We ran HSE06 on a near-interface Ge vacancy in a pseudomorphic Si0.75Ge0.25/Si(001) heterostructure (in the Si0.75Ge0.25, 7.6 Å away from interface 1, site bonded to 2 germanium and 2 silicon atoms) (remark: one site in one model; a nearby site is lower; a lower state of another sort isn't counted; this method missed its lab check; includes rebonding) and found that its vertical charge transition level above the Si0.75Ge0.25 VBM (charge -1 → -2) is 0.98 eV, its reorganization energy in the final charge state, q = -1 → -2 is 0.41 eV, its vertical charge transition level above the Si0.75Ge0.25 VBM (charge -2 → -1) is 0.40 eV, its reorganization energy in the final charge state, q = -2 → -1 is 0.18 eV and its mass-weighted structural difference between the equilibrium geometries in charge states -1 and -2 is 7.3 amu^½ Å. We ran HSE06 on a near-interfacial silicon vacancy in a SiO2/Si0.75Ge0.25 heterostructure ((001) orientation, Si0.75Ge0.25 strained in plane to match silicon) (in the Si0.75Ge0.25, 4.8 Å away from interface 2, site bonded to 1 germanium and 3 silicon atoms) (remark: one site in one model; one charge is only metastable; a nearby site is lower; a lower state of another sort isn't counted; this method missed its lab check) and found that its vertical charge transition level above the Si0.75Ge0.25 VBM (charge +1 → 0) is 0.13 eV, its reorganization energy in the final charge state, q = +1 → 0 is 0.29 eV and its mass-weighted structural difference between the equilibrium geometries in charge states +1 and 0 is 7.6 amu^½ Å.